1. Si$_{27}$C$_{18}$O$_{45}$H$_{54}$ model of organosilicate glass (SiCOH) with a methyl-to-silicon ratio of 2:3, reaction Si-CH3 + H2 → Si-H + CH4 of one molecule with one Si-CH3 bond, one representative site, d(Si–C) = 1.83 Å, attacked Si bound to 3 O + 1 C, leaving C to 3 H + 1 Si, ∠Si–C–X = 109°, 111°, 112°: r²SCAN+rVV10 (remark: the glass is a bond-switching model; other bonds change too) zero-point correction to E$_{TS}$, with the free gas and the empty glass as reference 0.14 eV
2. non-crystalline Hf$_{2}$Si$_{2}$O$_{5}$N$_{2}$, reaction Hf-O + H2O → Hf-OH + H-O of one molecule with one Hf-O bond, one 2.02 Å Hf-O bond singled out for a low TS, attacked Hf center bearing 3 O and 2 N, outgoing O attached to 3 Hf with its other bonds 122° and 133° from the one that breaks: r²SCAN+rVV10 (remark: a learned potential made the glass; other bonds change too; the attacked bond doesn't fully break) zero-point correction to E$_{TS}$, with the free gas and the empty glass as reference 0.00 eV, ΔZPE of reaction (vs. free molecule + bare glass) 0.11 eV
3. OSG network (SiCOH) of composition Si$_{32}$C$_{16}$O$_{48}$H$_{32}$ whose bridging units are 25% CH$_{2}$, reaction Si-C + H2 → Si-H + H-C of one molecule with one Si-C bond, single site chosen for a low-energy transition state: bond length 1.86 Å, Si under attack with 1 O and 3 C neighbors, departing C with 2 H and 2 Si neighbors and angles to the bond of 99°, 107° and 132°: r²SCAN+rVV10 (remark: the glass is a bond-switching model; other bonds change too) zero-point correction to E$_{TS}$, with the free gas and the empty glass as reference 0.12 eV
4. hydroxylated α-cristobalite SiO$_{2}$(101) with 4.9 single silanols per nm², reaction O-InMe2* + O3 → O-InMe(CH2-OOOH)* (oxidant's insertion; following O-H* + InMe3 → O-InMe2* + CH4; the grafted In is bonded to one O and one OH of the surface), 1.63 nm² surface cell: r²SCAN+rVV10 ΔE$_{ZPE}$ of the TS with respect to the separated reactants -0.14 eV, ZPE(product) − ZPE(separated reactants) 0.15 eV
5. hydrogenated amorphous Si network (H$_{12}$Si$_{108}$) in which 10% of the atoms are H, reaction Si-H + HF → Si-F + H2 of one molecule with one Si-H bond, at one 1.49 Å bond picked for a low transition state, with the attacked Si bonded to H at 1.49, H at 1.49, Si at 2.30 and Si at 2.30 Å, and the leaving H to Si at 1.49 Å, the 2nd of 2 such: r²SCAN+rVV10 (remark: a learned potential made the glass; other bonds change too; some cells of the glass have a lower form; the highest of 2 saddles) zero-point correction to E$_{TS}$, with the free gas and the empty glass as reference -0.03 eV
6. adsorbate-free Si(001)-(2×1), reaction H2O(g) → OH* + H* (dissociative adsorption) at neighbouring atoms of two dimers in one row (bare Ge and bare Ge), 2.36 nm² surface cell: r²SCAN+rVV10 ΔE$_{ZPE}$ of the TS with respect to the separated reactants -0.06 eV
7. Si$_{28}$B$_{6}$P$_{4}$O$_{75}$ glass (a borophosphosilicate with Si, B and P in the atomic proportions 14:3:2), reaction B-O + HF → B-F + H-O of one molecule with one B-O bond, one representative 1.36 Å B–O bond in a 127° B–O–Si linkage, with 3 O ligands on the attacked B and 1 B and 1 Si on the leaving O: r²SCAN+rVV10 (remark: the glass is a bond-switching model; the attacked bond doesn't fully break) zero-point correction to E$_{TS}$, with the free gas and the empty glass as reference -0.02 eV, ΔZPE of reaction (vs. free molecule + bare glass) 0.10 eV
8. otherwise H-covered diamond(111), reaction C2H2(g) → C2H2* (addition to dangling bonds; one C atom bonds to each site) at two neighbouring top atoms (bare C and bare C), 0.88 nm² cell: r²SCAN+rVV10 (remark: a structure isn't fully relaxed; its electronic state is in doubt) ΔE$_{ZPE}$ of the TS with respect to the separated reactants 0.00 eV, zero-point vibrational contribution to ΔE$_{ads}$ in the pre-reaction state 0.02 eV, ZPE(product) − ZPE(separated reactants) 0.22 eV
9. non-crystalline Si$_{3}$N$_{4}$, reaction Si-N + HF → Si-F + H-N of one molecule with one Si-N bond, attack on the Si of an SiN4 unit at one 1.66 Å bond chosen for a low saddle point, leaving N shared by 3 Si at 113° and 121° to that bond: r²SCAN+rVV10 (remark: a learned potential made the glass; the attacked bond doesn't fully break) zero-point correction to E$_{TS}$, with the free gas and the empty glass as reference -0.02 eV, ΔZPE of reaction (vs. free molecule + bare glass) 0.13 eV
10. amorphous Si$_{40}$C$_{44}$H$_{60}$ (SiC:H, [H] = 42 at.%), reaction Si-C + H2 → Si-H + H-C of one molecule with one Si-C bond, at one 1.94 Å bond picked for a low transition state, with the attacked Si bonded to 3 C and 1 Si, and the leaving C to 1 H and 3 Si at angles of 105°, 111° and 112° to the bond: r²SCAN+rVV10 (remark: the glass is a bond-switching model; other bonds change too) zero-point correction to E$_{TS}$, with the free gas and the empty glass as reference 0.12 eV
11. otherwise H-covered Si(001)-2×1 with unrebonded SB steps, reaction SiH2(g) → SiH2* (addition to dangling bonds; the Si atom bridges the two sites) at two neighbouring atoms of a step's edge (bare Si and bare Si), 4.73 nm² cell: r²SCAN+rVV10 (remark: a structure isn't fully relaxed) ΔE$_{ZPE}$ of the TS with respect to the separated reactants 0.11 eV, ZPE(product) − ZPE(separated reactants) 0.17 eV
12. amorphous Ta2O5, reaction Ta-O + H2O → Ta-OH + H-O of one molecule with one Ta-O bond, at one 1.81 Å bond picked as typical, with the attacked Ta bonded to 5 O, and the leaving O to 2 Ta at an angle of 141° to the bond: r²SCAN+rVV10 (remark: a learned potential made the glass; the attacked bond doesn't fully break) zero-point correction to E$_{TS}$, with the free gas and the empty glass as reference 0.02 eV, ΔZPE of reaction (vs. free molecule + bare glass) 0.11 eV
13. non-crystalline TiO$_{2}$, reaction Ti-O + NH3 → Ti-NH2 + H-O of one molecule with one Ti-O bond, representative scissile bond of 1.82 Å, attacked Ti center 5-fold coordinated by O, departing O 2-fold by Ti with a bond angle of 146°: r²SCAN+rVV10 (remark: a learned potential made the glass; other bonds change too; the attacked bond doesn't fully break) zero-point correction to E$_{TS}$, with the free gas and the empty glass as reference 0.04 eV, ΔZPE of reaction (vs. free molecule + bare glass) 0.14 eV
14. a-SiO_x with x = 1.75 (simulation cell: Si$_{40}$O$_{70}$), reaction Si-O + HF → Si-F + H-O of one molecule with one Si-O bond, representative scissile bond of 1.62 Å, attacked Si center 4-fold coordinated by O, departing O 2-fold by Si with a bond angle of 125°: r²SCAN+rVV10 (remark: the glass is a bond-switching model; the attacked bond doesn't fully break) zero-point correction to E$_{TS}$, with the free gas and the empty glass as reference 0.00 eV, ΔZPE of reaction (vs. free molecule + bare glass) 0.11 eV
15. amorphous InGaZnO4, reaction Ga-O + H2 → Ga-H + H-O of one molecule with one Ga-O bond, at one 1.86 Å bond picked as typical, with the attacked Ga bonded to 4 O, and the leaving O to 2 Ga, 1 Zn and 1 In at angles of 83°, 98° and 116° to the bond: r²SCAN+rVV10 (remark: a learned potential made the glass; other bonds change too; reducing the cations instead may be far more favourable; the attacked bond doesn't fully break) zero-point correction to E$_{TS}$, with the free gas and the empty glass as reference 0.13 eV, ΔZPE of reaction (vs. free molecule + bare glass) 0.23 eV
16. non-crystalline LaAlO$_{3}$, reaction La-O + NH3 → La-NH2 + H-O of one molecule with one La-O bond, for cleavage of one typical La–O bond of length 2.45 Å, La center bound to 6 O, departing O bound to 1 Al and 3 La, angles at O of 99°, 112° and 121° to the bond: r²SCAN+rVV10 (remark: a learned potential made the glass; other bonds change too; the attacked bond doesn't fully break; a higher saddle may lie on the way) zero-point correction to E$_{TS}$, with the free gas and the empty glass as reference 0.03 eV
17. amorphous Y2Si2O7, reaction Si-O + H2O → Si-OH + H-O of one molecule with one Si-O bond, at one 1.7 Å bond picked for a low product, with the attacked Si bonded to 4 O, and the leaving O to 2 Si and 1 Y at angles of 128° and 139° to the bond: r²SCAN+rVV10 (remark: a learned potential made the glass; other bonds change too; the highest of 3 saddles; the H passes by way of another atom; rough, as the saddle's unstable mode wasn't resolved) zero-point correction to E$_{TS}$, with the free gas and the empty glass as reference 0.07 eV
18. amorphous hydrogenated silicon carbonitride (a-SiCN:H) containing 39 at.% hydrogen (Si$_{36}$N$_{22}$C$_{28}$H$_{54}$ model), reaction Si-N + HCl → Si-Cl + H-N of one molecule with one Si-N bond, at one 1.77 Å bond picked for a low transition state, with the attacked Si bonded to 1 H, 1 N and 2 C, and the leaving N to 1 H and 2 Si at angles of 114° and 121° to the bond: r²SCAN+rVV10 (remark: the glass is a bond-switching model; the highest of 2 saddles; a higher saddle may lie on the way) zero-point correction to E$_{TS}$, with the free gas and the empty glass as reference 0.06 eV
19. amorphous AlN, reaction Al-N + NH3 → Al-NH2 + H-N of one molecule with one Al-N bond, at one 1.86 Å bond picked for a low transition state, with the attacked Al bonded to 4 N, and the leaving N to 4 Al at angles of 86°, 107° and 162° to the bond: r²SCAN+rVV10 (remark: a learned potential made the glass; other bonds change too; the attacked bond doesn't fully break) zero-point correction to E$_{TS}$, with the free gas and the empty glass as reference -0.01 eV, ΔZPE of reaction (vs. free molecule + bare glass) 0.10 eV
20. amorphous Zr2Al2O7, reaction Al-O + NH3 → Al-NH2 + H-O of one molecule with one Al-O bond, at one 1.78 Å bond picked as typical, with the attacked Al bonded to 5 O, and the leaving O to 2 Al and 1 Zr at angles of 95° and 136° to the bond: r²SCAN+rVV10 (remark: a learned potential made the glass; other bonds change too; the attacked bond doesn't fully break; includes a lasting rearrangement of the glass) zero-point correction to E$_{TS}$, with the free gas and the empty glass as reference 0.04 eV, ΔZPE of reaction (vs. free molecule + bare glass) 0.16 eV
21. amorphous WO$_{3}$ with 4.1 × 10¹⁴ OH/cm² (model of W native oxide), reaction O-H* + Ru(acac)2(CO)2 → O-Ru(acac)(CO)2* + Hacac (Ru(acac)2(CO)2 = bis(acetylacetonato)dicarbonylruthenium), 1.46 nm² supercell: r²SCAN+rVV10 (remark: one patch of a glass that a learned potential made; the saddle covers only part of the step) zero-point energy difference between the transition state and the separated reactants 0.06 eV
22. m-ZrO$_{2}$($\bar{1}$11) hydroxylated with 4.5 bridging OH nm⁻², reaction C2H3O2* + H2O → AcOH + OH* at a full inhibitor layer of acetic acid (bound by AcOH + OH* → C2H3O2* + H2O; 4.5 per nm²), 1.33 nm² supercell: r²SCAN+rVV10 (remark: the saddle may be that of another motion) zero-point energy difference between the transition state and the separated reactants 0.10 eV
23. Si$_{32}$P$_{4}$O$_{74}$ model of phosphosilicate glass with one phosphorus atom per eight silicon atoms, reaction P-O + NH3 → P-NH2 + H-O of one molecule with one P-O bond, at one P–O–Si linkage of 147° chosen for a low-energy product, scissile bond 1.58 Å, 4 O around the attacked P, 1 P and 1 Si around the leaving O: r²SCAN+rVV10 (remark: the glass is a bond-switching model; the highest of 2 saddles; the H passes by way of another atom; a higher saddle may lie on the way) zero-point correction to E$_{TS}$, with the free gas and the empty glass as reference 0.01 eV
24. non-crystalline Na$_{2}$Si$_{2}$O$_{5}$, reaction Si-O + H2O → Si-OH + H-O of one molecule with one Si-O bond, for one 1.58 Å bond taken as typical, with O (coordinated to 1 Si and 3 Na, at 92°, 108° and 132° to the bond) displaced from the attacked Si (4-fold coordinated by O): r²SCAN+rVV10 (remark: a learned potential made the glass; other bonds change too; the attacked bond doesn't fully break) zero-point correction to E$_{TS}$, with the free gas and the empty glass as reference 0.00 eV, ΔZPE of reaction (vs. free molecule + bare glass) 0.15 eV
25. non-crystalline HfO$_{2}$, reaction Hf-O + CH3OH → Hf-OCH3 + H-O of one molecule with one Hf-O bond, one typical site: 2.17 Å bond, attacked Hf with 7 O neighbors, leaving O with 4 Hf neighbors, angles to the bond 101°, 106° and 130°: r²SCAN+rVV10 (remark: a learned potential made the glass; the attacked bond doesn't fully break; a higher saddle may lie on the way) zero-point correction to E$_{TS}$, with the free gas and the empty glass as reference 0.08 eV
26. a-SiBCN (8 at.% H, Si$_{28}$B$_{24}$N$_{54}$C$_{8}$H$_{10}$ supercell), reaction B-C + H2 → B-H + H-C of one molecule with one B-C bond, for one 1.72 Å bond picked to give a low-energy transition state, where C bonded to 4 B (at 87°, 109° and 119° to the bond) is displaced from B bonded to 1 N and 2 C: r²SCAN+rVV10 (remark: the glass is a bond-switching model; other bonds change too; this glass's gap and easiest reactions may be those of defects) zero-point correction to E$_{TS}$, with the free gas and the empty glass as reference 0.18 eV
27. non-crystalline HfF$_{4}$, ligand transfer F* + AlCl(CH3)2 → Cl* + AlF(CH3)2, which hands Cl to a top Hf atom (originally bonded to 6 F), 1.39 nm² surface cell: r²SCAN+rVV10 (remark: one site of one small amorphous model) ZPVE correction to the saddle-point energy relative to isolated reactants 0.04 eV, change in zero-point energy from the separated reactants to the separated products 0.00 eV
28. non-crystalline Zn$_{2}$SiO$_{4}$, reaction Zn-O + H2O → Zn-OH + H-O of one molecule with one Zn-O bond, site: one bond selected for low TS energy, length: 1.93 Å, attacked Zn neighbours: 4 O, leaving O neighbours: 1 Si + 2 Zn, angles to the bond at O: 107°, 117°: r²SCAN+rVV10 (remark: a learned potential made the glass; other bonds change too; rough, as the saddle's unstable mode wasn't resolved; the attacked bond doesn't fully break) zero-point correction to E$_{TS}$, with the free gas and the empty glass as reference 0.09 eV
29. non-crystalline HfSiO$_{4}$, reaction Hf-O + NH3 → Hf-NH2 + H-O of one molecule with one Hf-O bond, attack at Hf 6-fold coordinated by O, leaving O 2-fold coordinated by Hf with a 107° bond angle, one 1.97 Å bond chosen for low TS and product energies: r²SCAN+rVV10 (remark: a learned potential made the glass; other bonds change too; the attacked bond doesn't fully break) zero-point correction to E$_{TS}$, with the free gas and the empty glass as reference -0.01 eV, ΔZPE of reaction (vs. free molecule + bare glass) 0.09 eV
30. Si$_{44}$N$_{62}$H$_{26}$ model of a-SiN:H with 20% hydrogen content, reaction Si-N + HF → Si-F + H-N of one molecule with one Si-N bond, attack at the Si of one SiN4 unit, 1.8 Å bond taken as typical, leaving N shared by 3 Si at 113° and 140° to this bond: r²SCAN+rVV10 (remark: the glass is a bond-switching model; the attacked bond doesn't fully break; a higher saddle may lie on the way) zero-point correction to E$_{TS}$, with the free gas and the empty glass as reference 0.05 eV
31. a-SiOCN (11 at.% H, Si$_{40}$O$_{40}$N$_{18}$C$_{10}$H$_{14}$ supercell), reaction Si-N + H2 → Si-H + H-N of one molecule with one Si-N bond, single representative site, bond length 1.73 Å, nearest neighbors 2 O, 1 N and 1 C for the attacked Si and 3 Si for the leaving N, Si–N–Si angles of 116° and 118° with the breaking bond: r²SCAN+rVV10 (remark: the glass is a bond-switching model; the attacked bond doesn't fully break) zero-point correction to E$_{TS}$, with the free gas and the empty glass as reference 0.14 eV, ΔZPE of reaction (vs. free molecule + bare glass) 0.30 eV
32. non-crystalline Al$_{2}$O$_{3}$, reaction Al-O + H2S → Al-SH + H-O of one molecule with one Al-O bond, attack at the Al of one AlO4 unit, 1.75 Å bond taken as typical, leaving O shared by 3 Al at 123° and 132° to this bond: r²SCAN+rVV10 (remark: a learned potential made the glass; other bonds change too; the attacked bond doesn't fully break) zero-point correction to E$_{TS}$, with the free gas and the empty glass as reference 0.14 eV, ΔZPE of reaction (vs. free molecule + bare glass) 0.18 eV